Computed values

When Ga<sub>5</sub>AlN<sub>6</sub> (#25) is calculated with HSEsol+SOC, the computed smallest direct gap is 3.272 eV.